DFT results

| Crystal | Case | Theory | Remark | Result |
|---|---|---|---|---|
| clean (110) facet of Mo | reaction Ta(NtBu)(NMe2)3 → Ta(NtBu)(NMe2)2* + NMe2* (Ta(NtBu)(NMe2)3 = (tert-butylimido)tris(dimethylamido)tantalum) at a full inhibitor layer of (dimethylamino)trimethylsilane (bound by SiMe3(NMe2) → SiC5H14N* + ½ H2; 2.0 per nm²), less one molecule per cell,, in-plane cell area 1.54 nm², pressure of the gas 10 Pa | transition-state theory on rev-vdW-DF2//r²SCAN+rVV10 | not checked against measurements; the product can fall back, so it assumes a further step that takes 1 s; with estimated vibrations | log10(net TOF / s⁻¹) at 150 °C, without competing reactions -3.3; log10(net TOF / s⁻¹) at 250 °C, without competing reactions -2.5; log10(net TOF / s⁻¹) at 350 °C, without competing reactions -2.5 |
| non-crystalline SiO2 with 4.1 surface OH groups per square nanometer | reaction [C6H5O3P]H* + MoO2Cl2 → [C6H5O3P]MoO2Cl* + HCl at a full inhibitor layer of phenylphosphonic acid (bound by PhPO3H2 + OH* → PC6H6O3* + H2O; 3.4 per nm²), in-plane cell area 1.45 nm², pressure of the gas 10 Pa | transition-state theory on optB88-vdW//r²SCAN+rVV10 | not checked against measurements; one patch of a glass that a learned potential made; the slab has a lower form; with estimated vibrations | log10(net TOF / s⁻¹) at 250 °C, without competing reactions -1.3; log10(net TOF / s⁻¹) at 400 °C, without competing reactions -1.2; log10(net TOF / s⁻¹) at 550 °C, without competing reactions -1.1 |
| bare W(110) | reaction WOCl4 → WOCl3* + Cl* at a full inhibitor layer of (dimethylamino)trimethylsilane (bound by SiMe3(NMe2) → SiC5H14N* + ½ H2; 2.0 per nm²), 1.48 nm² cell, gas at 10 Pa | transition-state theory on r²SCAN+rVV10 | not checked against measurements; from a constrained structure, not a true saddle; may include the layer's own decomposition; other bonds change too; with estimated vibrations | log10(net TOF / s⁻¹) at 250 °C, without competing reactions 4.1; log10(net TOF / s⁻¹) at 400 °C, without competing reactions 4.0; log10(net TOF / s⁻¹) at 550 °C, without competing reactions 4.0 |
| amorphous HfO2 surface with 6.7 F atoms per nm² | reaction [C4H9S]* + Ru(tmm)(CO)3 → [C4H9S]Ru(tmm)(CO)2* + CO (Ru(tmm)(CO)3 = tricarbonyl(trimethylenemethane)ruthenium) at a full inhibitor layer of butanethiol (bound by BuSH + F* → C4H9S* + HF; 4.2 per nm²), less one molecule per cell,, in-plane cell area 1.19 nm², pressure of the gas 10 Pa | transition-state theory on r²SCAN+rVV10 | not checked against measurements; an unconfirmed saddle; one patch of a glass that a learned potential made; the separated products may be too high; the slab has a lower form; with estimated vibrations | log10(net TOF / s⁻¹) at 150 °C, without competing reactions -16.4; log10(net TOF / s⁻¹) at 250 °C, without competing reactions -13.5; log10(net TOF / s⁻¹) at 350 °C, without competing reactions -11.4 |
| amorphous Si3N4 with 4.3 NH2 and 4.3 NH per 100 Å² of surface | reaction Ru(tmm)(CO)3 → Ru(tmm)(CO)2* + CO (Ru(tmm)(CO)3 = tricarbonyl(trimethylenemethane)ruthenium) at a full inhibitor layer of pinacolborane (bound by HBpin + H* → BC6H12O2* + H2; 1.7 per nm²), in-plane cell area 1.16 nm², pressure of the gas 10 Pa | transition-state theory on ωB97M-V//r²SCAN+rVV10 | not checked against measurements; a spectator ligand has slipped on or left its metal; from a constrained structure, not a true saddle; its edge-sharing tetrahedra may be unusually reactive; one patch of a glass that a learned potential made; the constraint may raise the top; the slab has a lower form; with estimated vibrations | log10(net TOF / s⁻¹) at 150 °C, without competing reactions -27.1; log10(net TOF / s⁻¹) at 250 °C, without competing reactions -22.0; log10(net TOF / s⁻¹) at 350 °C, without competing reactions -18.5 |
| bare TiN(100) | reaction Ru(cymene)(chd) → Ru(chd)* + cymene* (Ru(cymene)(chd) = (1,3-cyclohexadiene)(p-cymene)ruthenium) at a full inhibitor layer of acetylacetone (enol) (bound by Hacac → C5H7O2* + ½ H2; 3.4 per nm²), less one molecule per cell,, 1.78 nm² cell, gas at 10 Pa | transition-state theory on r²SCAN+rVV10 | not checked against measurements; from a constrained structure, not a true saddle; its electronic state is in doubt; the final products' energy is unknown; with estimated vibrations | log10(net TOF / s⁻¹) at 150 °C, without competing reactions -55.5; log10(net TOF / s⁻¹) at 250 °C, without competing reactions -45.4; log10(net TOF / s⁻¹) at 350 °C, without competing reactions -38.5 |
| amorphous WO3, OH coverage 4.1 nm⁻² (native WOx model) | reaction O-H* + MoO2Cl2 → O-MoO2Cl* + HCl at a full inhibitor layer of 3-hexyne (bound by hexyne + H* → C6H11*; 2.7 per nm²), in-plane cell area 1.46 nm², pressure of the gas 10 Pa | transition-state theory on r²SCAN+rVV10 | not checked against measurements; from a constrained structure, not a true saddle; one patch of a glass that a learned potential made; with estimated vibrations | log10(net TOF / s⁻¹) at 250 °C, without competing reactions -10.6; log10(net TOF / s⁻¹) at 400 °C, without competing reactions -8.4; log10(net TOF / s⁻¹) at 550 °C, without competing reactions -7.0 |
| clean (111) facet of Cu | reaction [C5H7N2]* + Ru(tmm)(CO)3 → [C5H7N2]Ru(tmm)(CO)2* + CO (Ru(tmm)(CO)3 = tricarbonyl(trimethylenemethane)ruthenium) at a full inhibitor layer of 1,3-dimethylimidazol-2-ylidene (bound by IMe → C5H7N2* + ½ H2; 3.4 per nm²), less one molecule per cell,, in-plane cell area 1.48 nm², pressure of the gas 10 Pa | transition-state theory on optB88-vdW//r²SCAN+rVV10 | not checked against measurements; from a constrained structure, not a true saddle; the final products' energy is unknown; with estimated vibrations | log10(net TOF / s⁻¹) at 150 °C, without competing reactions -33.1; log10(net TOF / s⁻¹) at 250 °C, without competing reactions -27.0; log10(net TOF / s⁻¹) at 350 °C, without competing reactions -22.8 |
| bare Ru(0001) | reaction C4H11O3Si* + H2O → Si(nBu)(OH)3 + OH* at a full inhibitor layer of butyltrihydroxysilane (bound by Si(nBu)(OH)3 → SiC4H11O3* + ½ H2; 5.1 per nm²), 1.57 nm² cell, gas at 10 Pa | transition-state theory on rev-vdW-DF2//r²SCAN+rVV10 | r2SCAN+rVV10 missed its lab check on layers' densities and losses; a lower path may exist; an upper limit | log10(net TOF / s⁻¹) at 150 °C, without competing reactions -6.4; log10(net TOF / s⁻¹) at 250 °C, without competing reactions -5.0; log10(net TOF / s⁻¹) at 350 °C, without competing reactions -4.1; log10(net TOF / s⁻¹) at 450 °C, without competing reactions -3.4 |
| amorphous Al2O3 with 7.2 OH per nm², carrying the product of O-H* + MoCp2H2 → O-MoH2(C5H5)* + CpH | reaction MoH2(C5H5)* + H2 → MoH3* + CpH, in-plane cell area 1.11 nm², pressure of the gas 10 Pa | transition-state theory on rev-vdW-DF2//r²SCAN+rVV10 | not checked against measurements; a lower path may exist; a spin crossing wasn't calculated; one patch of a glass that a learned potential made; the product can fall back, so it assumes a further step that takes 1 s; the slab has a lower form | log10(net TOF / s⁻¹) at 150 °C, without competing reactions -18.1; log10(net TOF / s⁻¹) at 250 °C, without competing reactions -16.7; log10(net TOF / s⁻¹) at 350 °C, without competing reactions -15.7; log10(net TOF / s⁻¹) at 450 °C, without competing reactions -14.3 |
| amorphous MoO3 with 4.1 OH per nm² (a model of molybdenum's native oxide), carrying the product of Ru(dmbd)(CO)3 → Ru(dmbd)(CO)2* + CO | reaction Ru(dmbd)(CO)2* + H2 → Ru(dmbd)(CO)2(H2) (which leaves the surface), in-plane cell area 1.46 nm², pressure of the gas 10 Pa | transition-state theory on optB88-vdW//r²SCAN+rVV10 | not checked against measurements; a lower path may exist; a spin crossing wasn't calculated; a structure isn't fully relaxed; its electronic state is in doubt; no saddle was found; one patch of a glass that a learned potential made; the precursor's own reaction is doubtful | log10(net TOF / s⁻¹) at 150 °C, without competing reactions -11.3; log10(net TOF / s⁻¹) at 250 °C, without competing reactions -7.7; log10(net TOF / s⁻¹) at 350 °C, without competing reactions -5.3; log10(net TOF / s⁻¹) at 450 °C, without competing reactions -3.6 |
| wz-CoO(0001) with 5.7 bridging OH nm⁻², as a model of the native oxide on cobalt | reaction O-H* + HfCl4 → O-HfCl3* + HCl at a full inhibitor layer of 3-hexyne (bound by hexyne + H* → C6H11*; 2.8 per nm²), in-plane cell area 1.40 nm², pressure of the gas 10 Pa | transition-state theory on rev-vdW-DF2//r²SCAN+rVV10 | not checked against measurements; from a constrained structure, not a true saddle; the separated products may be too high; the true top may be higher; this method nearly closes the oxide's gap; with estimated vibrations | log10(net TOF / s⁻¹) at 150 °C, without competing reactions -8.1; log10(net TOF / s⁻¹) at 250 °C, without competing reactions -6.7; log10(net TOF / s⁻¹) at 350 °C, without competing reactions -5.8 |
| hydroxylated hexagonal La2O3(0001), with 10.0 OH per nm² | reaction Ru(tmm)(CO)3 → Ru(tmm)(CO)2* + CO (Ru(tmm)(CO)3 = tricarbonyl(trimethylenemethane)ruthenium), 1.20 nm² cell, gas at 10 Pa | transition-state theory on ωB97M-V//r²SCAN+rVV10 | r2SCAN+rVV10 missed its lab check on sticking probabilities; a lower path may exist; includes a rearrangement of the surface; other bonds change too; the slab has a lower form; the surface has many forms, and lower ones may exist; with estimated vibrations | log10(net TOF / s⁻¹) at 150 °C, without competing reactions -11.5; log10(net TOF / s⁻¹) at 250 °C, without competing reactions -9.6; log10(net TOF / s⁻¹) at 350 °C, without competing reactions -8.2; log10(net TOF / s⁻¹) at 450 °C, without competing reactions -7.2 |